formula; space group; case; theory; calculated direct gap E_g,dir [eV]
In2Al4As5P; P3m1; on the lattice of Ga2Al4As5P; DFT (PBEsol); 1.185